First-principles data

- hcp Ag (P63/mmc, No. 194), biaxial ε∥ = -2%, (11-20) plane: WC density of states within about 0.2 eV of the Fermi level 0.279 states/eV per atom, mean Fermi velocity 13.44 10⁵ m/s
- TaZrN (tantalum zirconium nitride) (P4/nmm, No. 129), cell parameters taken from TaMoN: BLYP density of states within about 0.2 eV of the Fermi level 0.659 states/eV per atom
- C54 TiSi2 (Fddd): HSE06 density of states within about 0.2 eV of the Fermi level 0.283 states/eV per atom
- Sn3HgS4 (Cmmm): LDA density of states within about 0.2 eV of the Fermi level 0.213 states/eV per atom
- intermetallic Sr2PdAl (R3m, No. 160): r²SCAN density of states within about 0.2 eV of the Fermi level 0.788 states/eV per atom, mean Fermi velocity 4.272 10⁵ m/s, Drude plasma energy (mean over directions) 3.972 eV, Drude plasma energy (in the basal plane) 4.371 eV, Drude plasma energy (along c) 3.021 eV, resistivity times mean free path, ρλ (mean over directions) 17.67 10⁻¹⁶ Ω m²
- intermetallic SrMgAgSn2 (I-4m2, No. 119): HSE06 density of states within about 0.2 eV of the Fermi level 0.196 states/eV per atom, shear modulus (Hill average) 26.76 GPa, Young's modulus (Hill average) 67.59 GPa, elastic constant C11 78.84 GPa, elastic constant C12 26.78 GPa, elastic constant C13 29.98 GPa
- MoNbSeTe3 (P3m1, No. 156), biaxial ε∥ = -1.5%, (0001) plane: r²SCAN density of states within about 0.2 eV of the Fermi level 0.261 states/eV per atom, spin polarisation near the Fermi level -30.65 %, largest spin moment on one atom 0.548 μB
- V2Zn2C (vanadium zinc carbide) (R-3m, No. 166): PBEsol density of states within about 0.2 eV of the Fermi level 0.608 states/eV per atom, shear modulus (Hill average) 52.43 GPa, Young's modulus (Hill average) 139.6 GPa, elastic constant C11 261.2 GPa, elastic constant C12 96.36 GPa, elastic constant C13 73.44 GPa
- intermetallic LaZn3 (P63/mmc, No. 194): optB88-vdW density of states within about 0.2 eV of the Fermi level 0.780 states/eV per atom
- intermetallic Ag4Al (C2/m, No. 12), cell parameters taken from Ag4In: TM density of states within about 0.2 eV of the Fermi level 0.302 states/eV per atom
- Ag3Si (silver silicide) (P63/mmc, No. 194): LDA density of states within about 0.2 eV of the Fermi level 0.280 states/eV per atom
- HfZrMoRh (P4mm): optB86b-vdW density of states within about 0.2 eV of the Fermi level 0.841 states/eV per atom, mean Fermi velocity 3.326 10⁵ m/s
- intermetallic LaAgAl6 (P4/mmm, No. 123), cell parameters taken from SrAgAl6: AM05 density of states within about 0.2 eV of the Fermi level 0.336 states/eV per atom
- intermetallic BaScMg (Imma, No. 74): vdW-DF2 density of states within about 0.2 eV of the Fermi level 1.701 states/eV per atom
- intermetallic HfFe5 (F-43m, No. 216), [110] axis strained uniaxially by +3.6%: PBEsol+SOC density of states within about 0.2 eV of the Fermi level 0.741 states/eV per atom, largest spin moment on one atom 2.863 μB, largest orbital moment on one atom, in size 0.062 μB
- Zr2SnN (R-3m): rSCAN density of states within about 0.2 eV of the Fermi level 0.467 states/eV per atom, mean Fermi velocity 5.976 10⁵ m/s